With r2SCAN meta-GGA, we obtain for the barium zinc aluminum silicide BaZn<sub>2</sub>AlSi in Imm2 a bulk modulus B<sub>0</sub> of 59 GPa.
With r2SCAN meta-GGA, we obtain for the barium tin oxide Ba<sub>4</sub>Sn<sub>2</sub>O in P2<sub>1</sub>/m (remark: elastically unstable) a mass density of 4.83 g/cc.
Calculations on Y<sub>8</sub>SiSe<sub>3</sub>S<sub>4</sub> in R-3m with r2SCAN meta-GGA yield a Drude plasma frequency of 3.69 eV, an rms Fermi velocity ⟨v_F²⟩^(1/2) of 5.78 ×10⁵ m/s, a product of electrical resistivity ρ and carrier mean free path λ of 22.6 ×10⁻¹⁶ Ω m², a smallest principal plasma frequency of 3.44 eV, an ω<sub>p</sub>,max of 3.80 eV and a figure of merit ρλ along the optimal transport axis of 21.2 ×10⁻¹⁶ Ω m².
With r2SCAN meta-GGA, we obtain for Ba2Pd2Pt in Immm a modulus of rigidity of 20.9 GPa, a Young's modulus E of 56.6 GPa, a Poisson's ratio ν of 0.35, a mass density of 8.98 g/cc, a bulk modulus of 63.3 GPa and a universal anisotropy index (5G_V/G<sub>R</sub> + K<sub>V</sub>/K<sub>R</sub> − 6) of 1.4.
With r2SCAN meta-GGA, we obtain for Ti2Mn3Ge in R-3m a μ_Ti of -0.68 μB.
With HSE06 hybrid DFT, we obtain for Ba<sub>4</sub>AgAsI<sub>2</sub> in P2/m a calculated VBM–CBM gap of 0.00 eV.
With r2SCAN meta-GGA, we obtain for the Mg-Pt-Al compound MgPt<sub>6</sub>Al<sub>5</sub> in C2/m a bulk modulus B<sub>0</sub> of 187 GPa.
With r2SCAN meta-GGA, we obtain for the Ho-Au-Sn compound Ho<sub>2</sub>Au<sub>2</sub>Sn in P4<sub>2</sub>/mnm a modulus of rigidity of 39.4 GPa, a Young's modulus E of 103 GPa, a Poisson's ratio ν of 0.31, a mass density of 12.3 g/cc, a bulk modulus of 89.3 GPa and a universal anisotropy index (5G_V/G<sub>R</sub> + K<sub>V</sub>/K<sub>R</sub> − 6) of 0.36.
Calculations on PdPt6Zn5 in Immm with r2SCAN meta-GGA yield a R at λ = 450 nm of 55 %, a R at λ = 550 nm of 60 %, a R at λ = 633 nm of 59 % and a R at λ = 650 nm of 59 %.
With r2SCAN+rVV10, we obtain for AsP3 in Cm a valence-band hole effective mass at an angle of 8° to c of 0.087 m_e, a hole effective mass at 8 degrees from the direction perpendicular to the bc plane of 0.50 m_e and a hole mass along the b-axis of 0.88 m_e.
Calculations on Rb<sub>2</sub>Au<sub>2</sub>TeSe in Amm2 with r2SCAN+rVV10 shifted to the HSE06 gap yield an index of refraction along a at a wavelength of 589 nm of 2.62, a refractive index along the b axis at 589 nm of 2.10 and a refractive index along the c axis at 589 nm of 2.51.
Calculations on Er5Pt2Bi in I4/mcm with r2SCAN meta-GGA yield an Er 5d partial density of states at the Fermi level per eV per Er atom of 0.89, a Pt 5d partial density of states at the Fermi level per eV per Pt atom of 0.13, a Bi 6s partial density of states at the Fermi level per eV per Bi atom of 0.018 and a Bi 6p partial density of states at the Fermi level per eV per Bi atom of 0.14.